Q: What does ωB97X-D3(BJ) give for gaseous OsO3(SiH3)(OH) (remark: a species has a lower, rearranged form)?
A: The electric dipole moment is 2.57 D.